Calculated properties

PBEsol+DMFT at 600 K, paramagnetic predicts that trigonal TaTiN (P3m1, no. 156) has an effective mass enhancement from dynamical mean-field theory of 1.08, an electronic specific heat coefficient γ per formula unit from dynamical mean-field theory of 2.0 mJ/(mol K²), a DMFT instantaneous local magnetic moment of 1.488 μ_B, a long-time local moment from DMFT of 0.06 μ_B and a charge gap of the paramagnetic DMFT solution of 0.0 eV.